According to PET-OMat-S (machine-learned potential), Li_{i}^0 in TiSn2Se6 (space group R-3) (vs. pure elements, 36 atoms/cell) (remark: doubtful: it includes the strain energy of another functional's geometry) has a formation enthalpy of -1.96 eV. At the MACE-MPA-0 (machine-learned potential) level, Hg_{Te}^0 (site 1 of 5) in HgZn4Te5 (space group Cm) (vs. pure elements, 30 atoms/cell) shows a formation enthalpy of 2.32 eV. At the PBEsol level, Sr2TeSe (space group P4/mmm) shows a volume of 33.2 Å³/atom. According to PBEsol, Ti_{Sc} (site 3 of 3) in YSc5N6 (space group P-3m1) (1 of 15 replaced) has an a-axis lattice constant of 3.195 Å, a c lattice constant of 15.67 Å, an average bond length at the dopant site (6 nearest neighbors) of 2.158 Å and a relative change in volume per atom of -1.267 %.